First-principles data

La5RhBi2 [Pnma] by r2SCAN+rVV10 => mass per unit volume 7.90 g cm⁻³, decomposition energy ΔEd (compound minus competing phases) -3 meV/atom, cohesive energy per atom 4.92 eV per atom, DOS at the Fermi level 0.80 per eV per atom
Mg3Rh3Sb [R-3m] by DFT (r2SCAN) => calculated band gap 0.0 eV
Mg2ScCr3S8 [R-3m] by hybrid DFT (HSE06) => calculated band gap 2.3 eV
RbCoNiAl9 [P-6m2] by r2SCAN, from the Fermi surface => mean intraband plasma frequency 3.32 eV
CuCdAlTe3 [I-42d] by r2SCAN+rVV10 => calculated band gap 1.4 eV
Sm2GaTe [Cmcm] by DFT (r2SCAN) (remark: 4f moments left out; the magnetic order is undecided) => magnetic moment 0.1 μ_B/atom
Y16BiHf15O56 [R-3m] by hybrid DFT (HSE06) => calculated band gap 1.1 eV
KAg2BiS3 [P-1], neutral vacancy on the bismuth sublattice (V_{Bi}) by r2SCAN+rVV10 => ΔM_tot per vacancy 1 μB
LiMg6ScO8 [P4/mmm] by DFT (r2SCAN) => mass per unit volume 3.61 g cm⁻³, decomposition energy ΔEd (compound minus competing phases) 23 meV/atom, cohesive energy per atom 5.44 eV per atom
MgCd3Te4 [P-43m], lithium interstitial (Li_{i}) by the study of a defect (r2SCAN+rVV10, against HSE06's band edges) => E_form (mid-gap Fermi level, growth conditions favoring the defect) 0.12 eV, interstitial formation energy at mid-gap (elemental reference) -1.13 eV
Ti5P3 [P63/mcm] by DFT (PBEsol) => E_f -1.2 eV per atom
Al2Hf5N3 [R-3m], (01-15) surface by DFT (r2SCAN) => electron work function 3.7 eV
ThP2N4 [C2] by DFT (r2SCAN) => E_f -0.9 eV per atom
In12V3ReO28 [Imm2] by r2SCANh => E_f -1.9 eV per atom
Gd2FeSbO7 [Imma] by r2SCAN+U => E_f -2.7 eV per atom
α-quartz-type GaAsO4 [P3121] by the study of doping limits (r2SCAN, against HSE06's band edges) => p-type Fermi-level pinning energy above the valence-band maximum 1.77 eV
half-Heusler MgAuSn [F-43m] by r2SCAN+rVV10 => B0 83 GPa
InGaAs2 [I-42d] by r2SCAN+rVV10 => calculated Eg^dir 0.51 eV [experimental value: Ga0.5In0.5As (alloy, F-43m): band gap 0.72 eV (polycrystal, 300 K, direct, n = 5e16 to 2.5e18 cm-3, photoconductivity)]
Zr4C3N [R-3m], interstitial F by DFT (r2SCAN) => binding energy Eb of one inserted F atom 0.83 eV, ΔV_rel(F_i) 11.6 Å3, change in total magnetization of the cell upon insertion of one F atom 0.00 μB
CaYMg6 [P4/mmm], (100) surface by DFT (r2SCAN) => surface energy γ 0.8 J/m²
M'-type YTaO4, (010) facet by DFT (r2SCAN) => surface energy γ 0.8 J/m²
Sc5AsTe5 [C2/m] by r2SCAN+rVV10 => ΔE for the lowest-energy site swap of two unlike atoms 0.34 eV
Y24Al7OsO48 [Cm] by DFT (r2SCAN) => mass per unit volume 5.19 g cm⁻³, decomposition energy ΔEd (compound minus competing phases) 55 meV/atom, cohesive energy per atom 6.98 eV per atom
delafossite AgInO2 by DFT (r2SCAN) => B0 127 GPa